First-principles data

Within PET-MAD-S 1.6+D3(BJ) (machine-learned potential), Mg2STe (space group P3m1) is found to have a shear modulus (Hill average) of 18.08 GPa, a Young's modulus (Hill average) of 47.95 GPa, an elastic constant C11 of 72.03 GPa, an elastic constant C12 of 34.76 GPa, an elastic constant C13 of 31.26 GPa and an elastic constant C33 of 74.60 GPa.

Within PET-OMAD-S (machine-learned potential), L12 PtAu<sub>3</sub> (space group Pm-3m, No. 221) is found to have a shear modulus (Hill average) of 27.72 GPa, a Young's modulus (Hill average) of 79.26 GPa, an elastic constant C11 of 211.3 GPa, an elastic constant C12 of 175.4 GPa, an elastic constant C44 of 37.15 GPa and a Poisson's ratio (Hill average) of 0.429.

Within PET-OMAD-S+D3(BJ) (machine-learned potential), ScInN<sub>2</sub> (space group R-3m, No. 166) is found to have a shear modulus (Hill average) of 121.4 GPa, a Young's modulus (Hill average) of 302.3 GPa, an elastic constant C11 of 381.4 GPa, an elastic constant C12 of 119.0 GPa, an elastic constant C13 of 105.6 GPa and an elastic constant C33 of 359.2 GPa.

sulvanite-type copper niobium sulfide was studied in GGA-PBE, where its shear modulus (Hill average) equals 23.72 GPa, its Young's modulus (Hill average) equals 59.55 GPa, its elastic constant C11 equals 91.16 GPa, its elastic constant C12 equals 15.22 GPa and its elastic constant C44 equals 17.15 GPa.